Computed values

According to mBJ, NaBaTiBiO6 (F-43m) (remark: doubtful) has a hole conductivity effective mass (directional harmonic mean) of 1.641 m₀.
At the HSE06@PBE level, Hf2MoWO10 (Pm) (-0.5% biaxial strain in the (001) plane) shows a theoretical energy gap of 2.62 eV.